Calculated properties

Within r2SCAN molecular dynamics, one impact of a neutral 25 eV F atom on fluorinated m-HfO2(-111) (18.3 F/nm²) (impinging along the normal, aimed 0.1 Å from the highest Hf, with the line 0.54 Å from an F atom 1.8 Å over the top and 0.10 Å from an Hf atom in the top level, surface at 0 K, at maximum projectile force) (remark: one trajectory, not a mean) is found to have a force on the bombarding species of 35.4 eV/Å, a distance from the impinging particle to its closest fluorine neighbor of 1.11 Å, a depth of the impinging particle referenced to the topmost atom of the host (positive downwards) of -2.50 Å and an E_kin,proj of 10.38 eV. One impact of a neutral 25 eV O atom on reconstructed β-Si3N4(0001) surface, free of adsorbates (incident along the normal, aimed at a point 0.1 Å from the highest Si atom, on a line that passes 0.10 Å from Si 0.6 Å below the top and 1.66 Å from N at the top, slab at 0 K, at the moment of the greatest force on the projectile) was studied in r2SCAN molecular dynamics (remark: one trajectory, not a mean), where its force on the bombarding species equals 102.0 eV/Å, its distance from the impinging particle to its closest silicon neighbor equals 1.07 Å, its depth of the impinging particle referenced to the topmost atom of the host (positive downwards) equals -0.42 Å and its E_kin,proj equals 3.41 eV. One impact of a neutral 25 eV Ne atom on clean W(110) (impacting along the normal, in-plane distances 0.87 Å from the uppermost W and 0.84 Å from an W 2.1 Å below the top, at 0 K, when the force on the projectile peaks) was studied in r2SCAN molecular dynamics (remark: one trajectory, not a mean), where its force on the bombarding species equals 61.8 eV/Å, its distance from the impinging particle to its closest tungsten neighbor equals 1.41 Å, its depth of the impinging particle referenced to the topmost atom of the host (positive downwards) equals -0.98 Å and its E_kin,proj equals 6.28 eV. Within r2SCAN molecular dynamics, one impact of a neutral 5 eV H atom on initially bare Si(100), with buckled dimers (p(2×2)), after adding 10.2 Cl per nm² (incident along the normal, aimed at a point 0.1 Å from the highest Si atom, on a line that passes 1.85 Å from Cl 1.0 Å above the top and 0.10 Å from Si at the top, slab at 0 K, at the moment of the greatest force on the projectile) (remark: one trajectory, not a mean) is found to have a force on the bombarding species of 20.3 eV/Å, a distance from the impinging particle to its closest silicon neighbor of 1.07 Å, a depth of the impinging particle referenced to the topmost atom of the host (positive downwards) of -1.06 Å and an E_kin,proj of 0.18 eV.